Computed values

DFT-PBEsol predicts that AgMo (No. 123) ((001) biaxial strain, ε = +1.2%) has a volume of 16 Å³ per atom.
PBEsol+U gives Pb2SnTiO6 (R3m) a volume of 13 Å³ per atom.
DFT-PBEsol gives Na6MnTe4 (P63mc) (spins ferromagnetic) a net moment of 0.5 μB per atom.
SevenNet-l3i5 (machine-learned potential) gives O₂Sc₂Te (No. 139) a volume of 17 Å³ per atom.
WC gives Bi₂GaIn (No. 123) ((001) biaxial strain, ε = +4.5%) a computed band gap of 0.0 eV.
DFT-PBEsol predicts that Lu2C2O7 (C2/m) (remark: without LO-TO splitting) has a top optical phonon of 1090 cm⁻¹.
SevenNet-l3i5 (machine-learned potential) gives Ag₂NiSn (No. 25) a bulk modulus of 109 GPa.
DFT-PBEsol predicts that AgN₄Sc₂Ti (No. 187) has a density of states within about 0.2 eV of the Fermi level of 0.196 states/eV per atom.
PET-OMat-S (machine-learned potential) predicts that GeSi₂ (No. 164) has an energy of formation of 0.0 eV per atom.
HSE06@PBE predicts that BaMgNa₂O₈P₂ (No. 147) ((0001) biaxial strain, ε = -1.5%) has a computed smallest direct gap of 7.180 eV.
DFT-PBEsol gives a 2D slab of I₂Mg (in-plane uniaxial ε = +0.8%, ⊥ shortest lattice translation) a lowest optical phonon at the zone centre (negative if imaginary) of 62.23 cm⁻¹.
SevenNet-l3i5 (machine-learned potential) predicts that Hf₂O₉Pb₃Zr (No. 123) has a lowest optical phonon at the zone centre (negative if imaginary) of -119.6 cm⁻¹.
DFT-PBEsol gives CrMo₅N₈W₂ (No. 6) (-2% uniaxial deformation along [010]) a lattice constant a of 4.921 Å, a lattice constant b of 2.764 Å, a lattice constant c of 11.26 Å, a density of 10.97 g/cm³, a mean distance to the nearest neighbour of 2.119 Å and a shortest distance from Mo to its first shell of neighbours of 2.099 Å.
revPBE gives AlPd (No. 221) (with the lattice vectors of NiAl) a density of states within about 0.2 eV of the Fermi level of 0.279 states/eV per atom and a mean Fermi velocity of 10.96 10⁵ m/s.
DFT-PBEsol gives FeHSe₂ (No. 63) a density of 5.593 g/cm³, a mean distance to the nearest neighbour of 2.048 Å, a lattice constant a of 3.499 Å, a lattice constant b of 15.75 Å, a lattice constant c of 4.629 Å and a mean distance from the Se site to its first shell of neighbours of 2.188 Å.
DFT-PBE predicts that GeSi2O6 (C222) (remark: doubtful) has a hole mass (harmonic mean over directions) of 3.138 m_e.
rVV10 predicts that B₂GaN₂Sb (No. 8) has a density of 3.436 g/cm³, a mean distance to the nearest neighbour of 1.594 Å, a lattice constant a of 6.844 Å, a lattice constant b of 7.600 Å, a lattice constant c of 4.953 Å and a β of the conventional cell of 115.2 °.
EAM (force field) gives Al₂Co₂TiW (No. 115) an energy relative to the Imm2 order of -29.07 meV/atom.
DFT-PBEsol predicts that GeN₈Si₅ (No. 6) (remark: without LO-TO splitting) has a top optical phonon of 1031 cm⁻¹.
PET-OMat-S (machine-learned potential) gives TaGe (F-43m) a volume of 25 Å³ per atom.
PET-OMAD-S (machine-learned potential) predicts that C₄NbTa₂V (No. 25) (remark: without LO-TO splitting) has a top optical phonon of 714 cm⁻¹.
DFT-PBEsol predicts that ZrO2 (P42/nmc) (+1% uniaxial strain along [110]) (remark: doubtful) has a hole mass (harmonic mean over directions) of 1.481 m_e.
PET-OMat-S (machine-learned potential) gives C₅Hf₂V₄ (No. 166) a lowest optical phonon at the zone centre (negative if imaginary) of 89.66 cm⁻¹.
DFT-PBEsol gives ZnSnO3 (C2/m) a lowest optical phonon at the zone centre (negative if imaginary) of 72.64 cm⁻¹.